Computed values

r2SCAN with HSE06 band edges predicts that the Li_{Si} defect in alpha-Si3N4 (at the 6c position, 4 × N at ⟨d⟩ = 1.74 Å, Δμ = 0 for every species exchanged, relative to its elemental phase) (remark: an unsure finite-size correction; not checked against measurements) has a formation energy (EF = Eg/2) of 4.13 eV and a stable charge state q at midgap EF of -3 e.
a mean-field microkinetic model on rev-vdW-DF2 (worse than guessing on published processes) predicts that RhH(PF3)4 + O2 + CH3OH thermal ALD of Rh on an Rh(111) substrate, reactants dosed in the order listed (doses: 10 Pa for 2 s then 100 Pa for 10 s then 100 Pa for 10 s, with 5 s purges) (remark: this model missed its lab check; no growth of Rh, with solid RhO2 favoured; that may be false, as this functional puts deposition too far uphill; the precursor alone deposits more if its residues can form a compound; not yet steady; a gap in growth may be false, as a full layer can jam in the model) has a net growth per cycle of rhodium at a deposition temperature of 300 °C of 0.025 atoms/nm².
ωB97X-D3(BJ) gives the precursor complex for gas-phase conversion of MoOF4 and SiH3OH into MoO(OSiH3)F3 and HF (singlet; second reactant: a molecular model of a lone silanol, in its smallest model; surface modeled: silica) a hydrogen–fluorine distance for the bond that the reaction forms of 2.57 Å and a H-F MBO (bond formed on reaction) of 0.00.
rev-vdW-DF2//r2SCAN+rVV10 predicts that the reaction AsH3(g) → AsH2* + H* (dissociative adsorption; AsH2 goes to the Si atom and H to the Sb atom) at the two atoms of one dimer (bare Si and bare Sb) on clean silicon (001) surface with a 2×1 reconstruction (2.36 nm² surface cell) (remark: not checked against measurements; the adsorbed state is at another site) has an E_ads before reaction (negative = bound) of -0.79 eV.